{"compound": "A15 Nb3Ir", "system": "zirconium atom occupying an iridium lattice site, 1 in 8", "method": "DFT-r2SCAN", "lattice constant a [Å]": 5.174, "mean distance from the doped site to its 12 nearest neighbours [Å]": 2.942, "change in volume per atom [%]": 1.402}